{"formula": "trigonal NaAcFeH6", "sg": "No. 156", "case": "neutral Na vacancy, 54-atom cell", "xc": "r2SCAN", "remark": "doubtful", "total spin moment per cell [μ_B]": 1, "largest local spin magnetic moment μ_spin [μ_B]": 0.215}
{"formula": "WSTe", "case": "In-on-W substitution (6-fold site) in a sheet, 1 in 12", "xc": "PBEsol", "remark": "doubtful", "total spin moment per cell [μ_B]": 0.498, "largest local spin magnetic moment μ_spin [μ_B]": 0.078}
{"formula": "orthorhombic Ca3SiO", "sg": "No. 74", "case": "Hf-on-Ca substitution (10-fold site), 1 in 18", "xc": "HSE06", "remark": "doubtful", "total spin moment per cell [μ_B]": 0.250, "largest local spin magnetic moment μ_spin [μ_B]": 0.115}
{"formula": "2H-molybdenum disulphide", "sg": "No. 194", "case": "Co-on-Mo substitution, 1 in 8", "xc": "r2SCAN+rVV10", "total spin moment per cell [μ_B]": 3, "largest local spin magnetic moment μ_spin [μ_B]": 1.826}
{"formula": "Sb3AsS6", "case": "neutral As vacancy in a sheet, 40-atom cell", "xc": "PBEsol", "remark": "doubtful", "total spin moment per cell [μ_B]": 0.428, "largest local spin magnetic moment μ_spin [μ_B]": 0.031}
{"formula": "monoclinic Ga3AlBAs5", "sg": "No. 8", "case": "Fe-on-Ga substitution (site 2 of 3), 1 in 15", "xc": "HSE06+SOC", "total spin moment per cell [μ_B]": 3.026, "largest local spin magnetic moment μ_spin [μ_B]": 3.318, "maximum absolute site-resolved orbital moment m_orb [μ_B]": 0.147}
{"formula": "KCdFCl2", "sg": "P21/m", "case": "neutral K vacancy, 30-atom cell", "xc": "PBEsol", "total spin moment per cell [μ_B]": 0.994, "largest local spin magnetic moment μ_spin [μ_B]": 0.132}
{"formula": "trigonal ordered InP0.5As0.5", "sg": "No. 156", "case": "neutral As vacancy (site 1 of 4), 48-atom cell", "xc": "r2SCAN+D3(BJ)-ATM", "remark": "doubtful: the moment doesn't fit the electron count, so bands are partly filled on this k-mesh", "total spin moment per cell [μ_B]": 0.875, "largest local spin magnetic moment μ_spin [μ_B]": 0.080}
{"formula": "powellite (calcium molybdate)", "case": "Lu-on-Mo substitution, 25% Lu", "xc": "SOGGA11", "total spin moment per cell [μ_B]": 3, "largest local spin magnetic moment μ_spin [μ_B]": 0.599}
{"formula": "orthorhombic LMP", "sg": "No. 63", "case": "neutral O vacancy (3-fold site), 28-atom cell", "xc": "vdW-DF2", "remark": "not the ground state", "total spin moment per cell [μ_B]": 20, "largest local spin magnetic moment μ_spin [μ_B]": 4.548}
{"formula": "tetragonal uranium oxyselenide", "sg": "No. 129", "case": "Cl-on-Se substitution, 12.5% Cl", "xc": "PBEsol", "total spin moment per cell [μ_B]": 16.78, "largest local spin magnetic moment μ_spin [μ_B]": 1.703}
{"formula": "orthorhombic Ni3Au5", "sg": "No. 65", "case": "Ag-on-Ni substitution (next to 8 Au and 4 Ni), 1 in 12", "xc": "PBEsol", "remark": "doubtful", "total spin moment per cell [μ_B]": 0.000}
{"formula": "triclinic Li4WO5", "sg": "No. 2", "case": "Co-on-Li substitution (site 2 of 5), 1 in 16", "xc": "PBEsol+SOC", "total spin moment per cell [μ_B]": 2.004, "largest local spin magnetic moment μ_spin [μ_B]": 2.046, "maximum absolute site-resolved orbital moment m_orb [μ_B]": 0.120}
{"formula": "TlCr5Se8", "sg": "P-1", "case": "Ni substituting for Cr (site 1 of 3), 1 in 10", "xc": "PBEsol", "remark": "doubtful: the moment doesn't fit the electron count, so bands are partly filled on this k-mesh", "total spin moment per cell [μ_B]": 27.58, "largest local spin magnetic moment μ_spin [μ_B]": 2.895}
{"formula": "orthorhombic LuH2O2Cl", "sg": "No. 62", "case": "S-on-Cl substitution, 1 in 8", "xc": "PBEsol+D3(BJ)", "total spin moment per cell [μ_B]": 1, "largest local spin magnetic moment μ_spin [μ_B]": 0.771}
{"formula": "rhombohedral Sr3ScRhO6", "sg": "No. 167", "case": "In-on-Sr substitution, 1 in 12", "xc": "PBEsol", "total spin moment per cell [μ_B]": 0.987, "largest local spin magnetic moment μ_spin [μ_B]": 0.187}